Simulation summary

MgHgSe2 in R3m
functional: revTPSS
volume: 28.2 Å³/atom

NaSrCoH6 in F-43m
functional: optB88-vdW
average electron effective mass: 0.75 mₑ

C4H10N4O2 in P2_1/c, monoclinic, +5.4% shear strain between [010] and [001]
functional: SCAN0
computed electronic band gap: 6.77 eV

Hf2PdSbTi4 in Pm, monoclinic
functional: HSE06
volume: 18.1 Å³/atom